Computed values

- Te (Pm$\bar{3}$m): PET-OMAD-S (machine-learned potential) relative energy E$_{rel}$ (reference: P3121 structure) 1.43 meV atom⁻¹